Within PBEsol, Sr incorporated on the La sublattice in low-temperature orthorhombic La2CuO4 (1/8 substitution) is found to have a DOS near EF (about ±0.4 eV) of 0.187 states/eV per atom.
Within r²SCAN+rVV10, a neutral Ti-site vacancy (13-fold site) in Ti6NiAl2 intermetallic (P-62m) (supercell size: 27 atoms) is found to have a DOS near EF (about ±0.4 eV) of 0.948 states/eV per atom.
Within r2SCAN, a neutral S-site vacancy (next to 3 Sn) in Nb1 S4 Se2 Sn2 (C2/m) (supercell size: 27 atoms) is found to have a DOS near EF (about ±0.4 eV) of 0.254 states/eV per atom.
Within HISS, the lanthanum yttrium indium oxide LaY2InO (P4/mmm) is found to have a DOS near EF (about ±0.4 eV) of 0.580 states/eV per atom.
A neutral B antisite on the Co site in lanthanum rhodium cobalt boride La2Rh3Co2B4 (Fmmm) (supercell size: 33 atoms) was studied in WC, where its DOS near EF (about ±0.4 eV) equals 0.398 states/eV per atom.
Within PBEsol, BaInGe (P3m1) is found to have a DOS near EF (about ±0.4 eV) of 0.463 states/eV per atom.
Within PBEsol, the niobium copper carbide Nb2CuC (P6_3/mmc) is found to have a DOS near EF (about ±0.4 eV) of 0.669 states/eV per atom.
the titanium tungsten nitride TiWN2 (P3m1) was studied in r2SCAN, where its DOS near EF (about ±0.4 eV) equals 0.561 states/eV per atom.